First-principles data

Formula & Symmetry & Functional & Remark & Energy of mixing from Ta6In5 and Hf6In5 in the P63/mmc structure [meV/atom] \\
\hline
Hf-Ta-In compound Hf4Ta2In5 & C2/c & r²SCAN & doubtful: it includes the strain energy of another functional's geometry & -31.77 \\